DFT results

Task: estimate the PET-OMat-S (machine-learned potential) result for YIrBi (P-62m).
Answer: lowest Γ-point phonon frequency excluding acoustic modes (imaginary reported as negative) 57.48 cm⁻¹

Task: estimate the DFT (PBEsol) result for Zr4CSb2As (P-3m1).
Answer: lowest Γ-point phonon frequency excluding acoustic modes (imaginary reported as negative) 87.18 cm⁻¹

Task: estimate the PET-OMat-S+D3(BJ) (machine-learned potential) result for RbSrSb (P4/nmm).
Answer: lowest Γ-point phonon frequency excluding acoustic modes (imaginary reported as negative) 37.05 cm⁻¹

Task: estimate the DFT (PBEsol) result for Fe6Co5Ni (P-3m1).
Answer: lowest Γ-point phonon frequency excluding acoustic modes (imaginary reported as negative) 87.28 cm⁻¹

Task: estimate the PET-OMAD-S+D3(BJ) (machine-learned potential) result for SrCaAuN (Cmcm).
Answer: lowest Γ-point phonon frequency excluding acoustic modes (imaginary reported as negative) 53.66 cm⁻¹

Q: What does DFT (PBEsol) give for Nb2TiC3 (C2/m)?
A: The lowest Γ-point phonon frequency excluding acoustic modes (imaginary reported as negative) is 168.2 cm⁻¹.

Q: What does SevenNet-0 (machine-learned potential) give for RuIr8 (I4/mmm)?
A: The lowest Γ-point phonon frequency excluding acoustic modes (imaginary reported as negative) is 12.91 cm⁻¹.

Q: What does DFT (PBEsol) give for Pd8ZnIn2 (C2/m)?
A: The lowest Γ-point phonon frequency excluding acoustic modes (imaginary reported as negative) is 73.87 cm⁻¹.

Task: estimate the PET-MAD-S 1.6 (machine-learned potential) result for ordered InP0.25As0.75 (Pmn21).
Answer: lowest Γ-point phonon frequency excluding acoustic modes (imaginary reported as negative) 30.93 cm⁻¹

Q: What does DFT (PBEsol) give for PtTe5 (Cmmm)?
A: The lowest Γ-point phonon frequency excluding acoustic modes (imaginary reported as negative) is 43.39 cm⁻¹.

Q: What does DFT (PBEsol) give for SrZrPdTe3 (P21/m)?
A: The lowest Γ-point phonon frequency excluding acoustic modes (imaginary reported as negative) is 42.96 cm⁻¹.

Q: What does MACE-MPA-0 (machine-learned potential) give for Sn4GeSe5 (I4)?
A: The lowest Γ-point phonon frequency excluding acoustic modes (imaginary reported as negative) is 13.89 cm⁻¹.

Task: estimate the MACE-MPA-0 (machine-learned potential) result for Ba2SnTe3 (P-3m1).
Answer: lowest Γ-point phonon frequency excluding acoustic modes (imaginary reported as negative) 10.22 cm⁻¹

Task: estimate the SevenNet-l3i5 (machine-learned potential) result for Au6Ag5Sn (C2/m).
Answer: lowest Γ-point phonon frequency excluding acoustic modes (imaginary reported as negative) 34.45 cm⁻¹

Q: What does EAM (force field) give for Ti2TaMo2 (R-3m)?
A: The lowest Γ-point phonon frequency excluding acoustic modes (imaginary reported as negative) is 128.8 cm⁻¹.

Q: What does PET-OMat-S (machine-learned potential) give for Sc3RuRh2Ga3 (P-62m)?
A: The lowest Γ-point phonon frequency excluding acoustic modes (imaginary reported as negative) is 89.79 cm⁻¹.

Q: What does PET-OMat-S (machine-learned potential) give for CaV3O8 (C2/m)?
A: The lowest Γ-point phonon frequency excluding acoustic modes (imaginary reported as negative) is 76.69 cm⁻¹.

Q: What does DFT (PBEsol) give for AuIn8 (I4/mmm)?
A: The lowest Γ-point phonon frequency excluding acoustic modes (imaginary reported as negative) is 22.91 cm⁻¹.

Task: estimate the SevenNet-0 (machine-learned potential) result for Mg4La2PtPd (Amm2).
Answer: lowest Γ-point phonon frequency excluding acoustic modes (imaginary reported as negative) 48.09 cm⁻¹

Task: estimate the PET-OMAD-S+D3(BJ) (machine-learned potential) result for NaAg2Cl3 (I4/mmm).
Answer: lowest Γ-point phonon frequency excluding acoustic modes (imaginary reported as negative) 27.19 cm⁻¹

Task: estimate the PET-OMat-S (machine-learned potential) result for Sc3Rh (Pnma).
Answer: lowest Γ-point phonon frequency excluding acoustic modes (imaginary reported as negative) 17.27 cm⁻¹

Task: estimate the PET-OMat-S (machine-learned potential) result for TiNiCu2 (P4/nmm).
Answer: lowest Γ-point phonon frequency excluding acoustic modes (imaginary reported as negative) 89.39 cm⁻¹

Task: estimate the PET-MAD-S 1.6 (machine-learned potential) result for Y6Al2N (Fm-3m).
Answer: lowest Γ-point phonon frequency excluding acoustic modes (imaginary reported as negative) 47.97 cm⁻¹

Task: estimate the PET-OMat-S (machine-learned potential) result for Ir5ZnAl4 (P4/mmm).
Answer: lowest Γ-point phonon frequency excluding acoustic modes (imaginary reported as negative) 61.52 cm⁻¹